DFT results

Cl4H2Mg3 (I4/mmm), (100) surface, slab thickness = 10.9 Å
functional: revPBE+D3(BJ)
electron affinity: 3.3 eV

Pb2S2SnTe (P3m1), (11-20) surface, slab thickness = 6.5 Å
functional: PBEsol
electron affinity: 3.8 eV

InN4Sc3 (R-3m), (11-20) surface, slab thickness = 8.0 Å
functional: r²SCAN
electron affinity: 3.1 eV

AlLuN3Sc (Imm2), (010) surface, slab thickness = 6.8 Å
functional: LDA
electron affinity: 3.4 eV

BiSbSeTe2 (C2/m), sheet, 2-layer
functional: PBE+D3
electron affinity: 4.6 eV

magnesium germanium nitride (R3m), (11-20) surface, slab thickness = 4.8 Å
functional: r²SCAN+D3(BJ)
electron affinity: 4.3 eV

BaBiLi (P-6m2), (11-20) surface, slab thickness = 9.7 Å
functional: PBE
electron affinity: 2.6 eV

silver chloride (P6_3mc), (10-10) surface, slab thickness = 14.6 Å
functional: rSCAN
electron affinity: 4.9 eV
observed: AgCl (Fm-3m): electron affinity 3 eV

GaInTe5 (I-4), (100) surface, slab thickness = 7.9 Å
functional: LDA
electron affinity: 4.4 eV

thortveitite-type indium disilicate, (110) surface, slab thickness = 15.6 Å
functional: LDA
electron affinity: 5.4 eV

Al2AsP (P3m1), (11-20) surface, slab thickness = 11.9 Å
functional: HSE06
electron affinity: 3.6 eV

ferroelectric lithium tantalate (R3c), (11-20) surface, slab thickness = 10.3 Å
functional: PBE
electron affinity: 3.3 eV

θ-alumina (C2/m), (100) surface, slab thickness = 5.8 Å
functional: HSE06@PBE
electron affinity: 2.5 eV
observed: Al2O3 (phase not stated): electron affinity 1.92 eV

In2SSe (P3m1), sheet, 4-layer
functional: HSE06@PBE
remark: doubtful
electron affinity: 4.4 eV

silicon (C2/m), (001) surface, H-capped slab of thickness 11.1 Å
functional: HSE06@PBE
electron affinity: 3.6 eV

stishovite (silica), (110) surface, slab thickness = 9.0 Å
functional: PBE
electron affinity: 4.3 eV
observed: SiO2 (amorphous): electron affinity 0.9 eV (298 K)

GeSnTe2 (Cm), (010) surface, slab thickness = 8.6 Å
functional: r²SCAN
electron affinity: 4.0 eV

Li2TaNbO6 (R-3), (11-20) surface, 7.8 Å film
functional: PBE
electron affinity: 4.2 eV

SSe3Sn2, sheet
functional: HSE06
electron affinity: 5.3 eV

GeO6Se2 (P2_1/c), (010) surface, slab thickness = 7.0 Å
functional: PBE
electron affinity: 4.2 eV

Cd5S3Se2 (R3m), (11-20) surface, slab thickness = 4.3 Å
functional: MS2
electron affinity: 3.8 eV

zinc tungstate, (001) film, ≈7-Å-thick layer
functional: HSE06
electron affinity: 5.3 eV

AsGaInP (P3m1), (11-20) surface, slab thickness = 6.2 Å
functional: HSE06@PBE
electron affinity: 4.1 eV

Na3LiS4 (P-6m2), (11-20) surface, 10.8 Å film
functional: LDA
electron affinity: 3.2 eV